When rhombohedral KInF₃ (space group R3̄) is calculated with r2SCAN meta-GGA, the electron effective mass m* is 0.92 mₑ.

We ran DFT (PBEsol) on half-Heusler TiPtGe (space group F-43m) and found that its electron effective mass m* is 0.54 mₑ.

When tetragonal Na₂LaYS₄ (space group I4̄m2) is calculated with MVS, the electron effective mass m* is 0.45 mₑ.

When monoclinic C₃H₆O (space group P2₁/c) is calculated with DFT-LDA, the electron effective mass m* is 3.05 mₑ.